Crystal, Space group, System, Method, Remark, Result
reaction Ru(C2H5)Cp(CO)2* → Ru(cyclo[CCHCHCHCH])(C2H5)(CO)2* + H* on Ru(0001) precovered with 7.5 CO per nm², -, lateral cell area: 1.59 nm², rev-vdW-DF2, -, "dTS(C-H), breaking bond 1.52 angstrom; ν‡ (magnitude of the imaginary frequency, fixed slab) 909 cm^-1; q_ads(TS), net Bader charge -0.69 e; ZPE correction to the forward barrier -0.14 eV"
reaction Al(dmap)(CH3)2* → Al(dmap)(CH3)* + CH3* on Al/Cu-terminated η2-CuAl(001) (axes b < c < a), -, dmap: 1-dimethylamino-2-propoxide, optB88-vdW//rev-vdW-DF2, the same calculation in rev-vdW-DF2 missed its lab check, activation energy (Ea) relative to the adsorbed reactant state 0.37 eV; ETS relative to the gas-phase reactant -1.62 eV
cubic scandium(III) oxide, -, "Br dopant on an O site, Δμi = 0 for all elements, relative to the elemental phases", HSE06, not checked against measurements, "formation energy (charge -1, Fermi level at VBM) 12.56 eV"
short-circuited CoSi2(001)/Hf0.5Zr0.5O2(001)/CoSi2(001) capacitor with a ferroelectric Pca2_1 film and Si-terminated electrodes, -, "8 cation planes thick, ordered alloy, fluorite-type CoSi2 strained to fit the film, abrupt single-domain model, polarization counted from cubic fluorite, with 1/2 O removed and 1/2 F added for each outermost cation at its top interface, polarized away from the top interface", r2SCAN+rVV10, not checked against measurements; the electrode is strained by up to 5.1%; includes any change in the interface's reconstruction, "energy change from the stoichiometric interface (relative to O2 and F2 at 0 K, uncorrected) 0.54 eV per O replaced"
h-boron nitride, P63/mmc, "complex of antisite N on the B sublattice and a C dopant on a B site, at the measured lattice, charge 0, spin 1/2, about C1 symmetry, nucleus: B with 3 N at 1.45 to 1.47 Å, 2.49 Å from the atom with the most spin", HSE06, -, ¹¹B quadrupolar coupling constant CQ 3.47 MHz; quadrupole asymmetry parameter 0.09; Voronoi spin population of the atom 0.032 electrons; site-projected net spin of s character (PAW sphere) 0.003 electrons; p contribution to the site's PAW-sphere spin magnetisation 0.016 electrons
HfZrO4, Pc, "W on Hf's site next to Y on Hf's site, polar orthorhombic phase, Hf and Zr in alternate (001) planes, charge 0, spin 1/2, about C1 symmetry, nucleus: Y with 7 O at 2.15 to 2.36 Å, part of the defect, 3.8 Å from the atom with the most spin", PBEsol on HSE06 geometries, -, Voronoi spin population of the atom 0.003 electrons
alpha-aluminium oxide, -, "interstitial Ni, charge +1, spin 1/2, about Ci symmetry, nucleus: O with 4 Al at 1.88 to 2.05 Å and 1 Ni at 2.01 Å, 2.01 Å from the atom with the most spin, mean of 4 alike", PBEsol on HSE06 geometries, -, ¹⁷O Fermi contact term -30.8 MHz; anisotropic ¹⁷O hyperfine coupling constant b (A∥ = a + 2b) -8.42 MHz; eQV_zz/h at the ¹⁷O nucleus 1.82 MHz; Voronoi spin population of the atom 0.043 electrons
interstitial O atom close to the interface between SiO2 and 4H-SiC(11-20), -, "4H-SiC side of interface 2, 7.4 Å deep, C_1Si_2 in the +2 state, Si_4 in the -2 state", HSE06, one site in one model; a metastable level; its depth differs with its charge; this method missed its lab check, "thermodynamic transition level ε(-1/-2) relative to the 4H-SiC valence band maximum 1.62 eV; -1/-2 transition level below the CBM of 4H-SiC 1.52 eV; (-1/-2) charge transition level above the a-SiO2 VBM 3.75 eV; thermodynamic transition level (-1/-2), energy below the conduction band minimum of amorphous SiO2 3.72 eV"
amorphous Ga2O3, -, "O atom (of a hydroxyl; neighbours Ga at 1.88 Å (which has 4 O), Ga at 1.96 Å (6 O); H at 0.978 Å; 0.98 Å from the defect) at interstitial H (charge +1; as a hydroxyl; nearest metals Ga at 2.4 Å, Ga at 2.5 Å, Ga at 2.5 Å, Ga at 2.6 Å and Ga at 3.0 Å)", r2SCAN ΔSCF, "a learned potential made the glass; without the cell's charged background, about 0.2 eV higher per unit of positive charge", "EB(O 1s) − ⟨EB(O 1s, defect-free film)⟩ 1.30 eV"
isolated Ta adatom on Ti(0001) at an A step (square microfacet), -, -, PBEsol, "the same calculation in r2SCAN+rVV10 missed its lab check on metal adatoms; the adatom is metastable, as it's lower once it enters or rearranges the surface", E_ads(step foot) relative to the gas-phase atom (negative = exothermic) -7.743 eV
aluminium arsenide (AlAs), F-43m, "V_Al defect at the 30° Shockley partial with As core, Burgers vector 1/6⟨112⟩, line along ⟨110⟩, glide plane (111), core structure: glide set, with its core atoms paired along the line, one defect per 16.1 Å of line", r2SCAN, "not checked against measurements; includes the potential of a charged line, which depends on the cell", "ε(-1/-2) − E_VBM,bulk at the core 0.78 eV"
4H-SiC, P63mc, "S on C's site next to interstitial C, on the hexagonal site of C, net spin 1 μB at charge +1 and 0 μB at charge 0, in a metastable form at charge 0", DD-r2SCAN, "other motions may carry the capture; such barriers missed their lab check, and real ones can be far lower", Marcus barrier for electron capture in charge state +1 0.53 eV